DFT results

| Compound | Space group | Theory | Result |
|---|---|---|---|
| KAuH3 | I4/mmm | r2SCAN+rVV10 | crystallographic density D<sub>x</sub> 5.76 g/cm³; decomposition energy (negative if stable) 4 meV/atom; E<sub>coh</sub> per atom 2.58 eV atom⁻¹ |
| Ga<sub>3</sub>AsS<sub>3</sub> | P6<sub>3</sub>mc, No. 186 | a fit to the RPA's screening (on r2SCAN's bands) | inverse screening length 1.23 Å⁻¹ |